DFT results

When Ti2V3P5 (P-6m2) is calculated with r²SCAN+rVV10, the crystal density is 4.55 g/cm^3, the formation energy with respect to competing phases is 102 meV atom⁻¹, the crystal binding energy relative to isolated atoms is 5.23 eV per atom and the N(EF) is 0.38 per eV per atom.
When La₂Ni₂Se₅ (C2) is calculated with r²SCAN+rVV10, the crystal density is 6.62 g/cm^3, the formation energy with respect to competing phases is 65 meV atom⁻¹, the crystal binding energy relative to isolated atoms is 4.94 eV per atom and the N(EF) is 0.24 per eV per atom.
We ran r²SCAN on Rb₂TiIr₃O₁₂ (R-3m) and found that its average volume per atom is 14.4 A^3/atom.
When Li₈Mn₃Ge₄O₁₅ (Cm) is calculated with r²SCAN+U, the calculated Eg (direct) is 1.80 eV.
We ran r²SCAN on LaCu₂InO₅ (P1) and found that its formation energy with respect to competing phases is 50 meV atom⁻¹.
When LaSc2NbS6 (P-1) (no spin) is calculated with r²SCAN+rVV10, the average volume per atom is 20.9 A^3/atom.
We ran r²SCAN on TiCr2In (P4mm) and found that its average volume per atom is 16.3 A^3/atom.
When Hf₆Zr₂C (P-3m1) is calculated with r²SCAN, the average volume per atom is 20.9 A^3/atom.